First-principles data

[transition-state theory on ωB97M-V//r²SCAN+rVV10] H/Si(001)-(2×1) with unrebonded SB-type steps, reaction Ge2H6(g) + H* → GeH3* + GeH4(g) (exchange with a surface group; the molecule's Ge atom gives one of its own H atoms to the leaving group, and takes the surface's) at a surface Si atom at a step's edge, slab model with a 4.73 nm² lateral cell (remark: not checked against measurements): log10 of the rate constant in s⁻¹ from the adsorbed state at 800 °C = 5.7, log10 of the rate constant in s⁻¹ from the adsorbed state at 1000 °C = 6.9